formula & space group & case & functional & longitudinal modulus, as AMSET was given it [GPa] \\
\hline
monoclinic CdSb$_{2}$ & P2$_{1}$/c & - & strained cells' stresses (r²SCAN+rVV10) & 57 \\
Cd2SbAs & Pca21 & - & strained cells' stresses (r²SCAN+rVV10) & 87 \\
cubic Y$_{4}$C$_{3}$ & I$\bar{4}$3d & temperature: 600, bands: hse06, carriers: holes, doping: 19 & strained cells' stresses (r²SCAN) & 119 \\
orthorhombic PdSeS & P2$_{1}$2$_{1}$2$_{1}$ & temperature: 900, bands: hse06, carriers: electrons, doping: 19 & strained cells' stresses (r²SCAN+rVV10) & 81 \\
tetragonal KBiTi$_{2}$O$_{6}$ & I4mm & temperature: 300, bands: hse06, carriers: holes, doping: 19 & strained cells' stresses (r²SCAN) & 109 \\
Na2MgSi & F-43m & - & strained cells' stresses (r²SCAN+rVV10) & 68 \\
Sn3Te2Se & Pnma & temperature: 900, bands: hse06, carriers: holes, doping: 19 & strained cells' stresses (r²SCAN+rVV10) & 48 \\
marcasite-type ruthenium ditelluride & - & temperature: 300, bands: hse06, carriers: electrons, doping: 19 & strained cells' stresses (r²SCAN) & 216 \\
rhombohedral Ge$_{3}$Ir$_{2}$Te$_{3}$ & R$\bar{3}$ & temperature: 300, bands: hse06, carriers: holes, doping: 19 & strained cells' stresses (r²SCAN+rVV10) & 205 \\
monoclinic CaGa$_{2}$O$_{4}$ (monocalcium gallate) & P2$_{1}$/m & temperature: 300, carriers: electrons, doping: 19 & r2SCAN & 230 \\
AgCu2PSe4 & Pmn21 & temperature: 600, bands: hse06, carriers: holes, doping: 19 & strained cells' stresses (r²SCAN) & 95 \\
monoclinic BiO$_{2}$ (dibismuth tetroxide) & C2/c & - & strained cells' stresses (r²SCAN) & 140 \\
triclinic ordered AgIn$_{0.5}$Ga$_{0.5}$Te$_{1.5}$Se$_{0.5}$ & P1 & temperature: 900, bands: hse06, carriers: holes, doping: 19 & strained cells' stresses (r²SCAN) & 67 \\
cubic Rb$_{2}$Zn$_{3}$Sn$_{2}$Sb$_{6}$ & I$\bar{4}$3m & temperature: 600, bands: hse06, carriers: holes, doping: 19 & strained cells' stresses (r²SCAN) & 72 \\
Na2InAlSn4 & Cc & temperature: 900, bands: hse06, carriers: electrons, doping: 19 & strained cells' stresses (r²SCAN+rVV10) & 69 \\
orthorhombic In$_{4}$S$_{3}$ & Pnnm & temperature: 300, bands: hse06, carriers: electrons, doping: 19 & strained cells' stresses (r²SCAN) & 53 \\
stannite Cu$_{2}$CdSiTe$_{4}$ & I$\bar{4}$2m & temperature: 900, bands: hse06, carriers: electrons, doping: 19 & strained cells' stresses (r²SCAN) & 85 \\
rock-salt indium mononitride & - & - & strained cells' stresses (r²SCAN) & 332 \\
trigonal Ge$_{3}$TeSe$_{2}$ & P3m1 & temperature: 600, bands: hse06, carriers: electrons, doping: 19 & strained cells' stresses (r²SCAN+rVV10) & 76 \\
perovskite barium metastannate & - & - & strained cells' stresses (r²SCAN) & 296 \\
rhombohedral LiHf$_{2}$Co$_{2}$CuSn$_{2}$ & R3m & temperature: 300, bands: hse06, carriers: holes, doping: 19 & strained cells' stresses (r²SCAN) & 230 \\
BaAc3Co3NiC8 & P41 & temperature: 600, bands: hse06, carriers: electrons, doping: 19 & strained cells' stresses (r²SCAN+rVV10) & 210 \\
ScInS2 & R-3m & temperature: 600, bands: hse06, carriers: holes, doping: 19 & strained cells' stresses (r²SCAN) & 92 \\
cubic Sr$_{3}$Hg$_{3}$Sb$_{4}$ & I$\bar{4}$3d & temperature: 300, bands: hse06, carriers: electrons, doping: 19 & strained cells' stresses (r²SCAN) & 73 \\